Simulation summary

r2SCAN+rVV10 predicts that a slab model of the monoclinic HfO<sub>2</sub> (011) surface (P21/c, free-standing, 8 cation layers) (F substituted for O at 2 F per O, 3 O replaced per 37 Å² on each face) (remark: not checked against measurements) has a spacing between cation layers 1 and 2 (counted from the surface, mean of both faces) of 1.698 Å, a spacing between cation layers 2 and 3 (counted from the surface, mean of both faces) of 2.067 Å, a spacing between cation layers 3 and 4 (counted from the surface, mean of both faces) of 1.536 Å and a spacing between cation layers 4 and 5 (counted from the surface, mean of both faces) of 2.124 Å.
r2SCAN+rVV10 gives a free-standing (110) film of 8 cation layers cut from polar orthorhombic (Pca21) ZrO2 (polar axis c, with 1 × (O added as a peroxide) on each face per 37 Å² cell) (remark: not checked against measurements) a spacing between cation layers 1 and 2 (counted from the surface, mean of both faces) of 1.359 Å, a spacing between cation layers 2 and 3 (counted from the surface, mean of both faces) of 2.139 Å, a spacing between cation layers 3 and 4 (counted from the surface, mean of both faces) of 1.586 Å and a spacing between cation layers 4 and 5 (counted from the surface, mean of both faces) of 2.057 Å.
r2SCAN+rVV10 predicts that a free-standing (111) film of 2 cation layers cut from polar orthorhombic (Pca21) Hf0.5Zr0.5O2 (polar axis c, Hf and Zr in alternate planes, with 4 H2O taken up on each face per 45 Å² cell) (remark: not checked against measurements) has a spacing between cation layers 1 and 2 (counted from the polarization's positive face) of 2.989 Å.